Calculated properties

With PBE0@PBE, we obtain for rhombohedral GaAlPSb (R3m) a calculated energy gap of 1.6 eV.

Calculations on a slab cut parallel to the (001) plane of ordered Zr0.5Ti0.5O2 (~8 Å thick ({001} of the parent tetragonal lattice)) with HSE06 yield a calculated min. direct gap of 3.952 eV.

Calculations on C substituting for N (site 1 of 2) in β-Si3N4 (P63/m) (1 in 24) with PBE+D3 yield a M_tot per cell of 1 μ_B and a highest spin moment of any atom of 0.740 μ_B.

With PBE, we obtain for F substituting for O (site 2 of 6) in Hf2ZrTiO8 (Pmm2) (1 in 16) a cell length a of 3.980 Å, a unit-cell parameter b of 6.446 Å, a lattice constant c of 9.502 Å, an average distance from the dopant site to its 2 nearest neighbors of 2.051 Å and a change in cell volume per atom of 1.243 %.

Calculations on an orthorhombic ordered Hf0.5Ti0.5Si2(110) slab (F222) (8.5 Å thick film) with PBEsol yield a surface formation energy of 2.4 J m⁻².

Calculations on Co_Pt^{0} in rhombohedral CoPtSi4 (R-3m) (24-site supercell) with PBEsol yield a N(E) within ~0.4 eV of E_F of 0.250 states/eV per atom.

Calculations on Sn_In in hexagonal AlIn2GaO6 (P-6m2) (on 1 of 6 sublattice sites) with SevenNet-l3i5 (machine-learned potential) yield a substitution energy E_sub of 0.7 eV.

With rVV10, we obtain for C_i^{0} in monoclinic molybdenum(IV) telluride (MoTe2) (P21/m) (24-atom cell, chemical potentials of the pure elements) an E_form of 2.1 eV.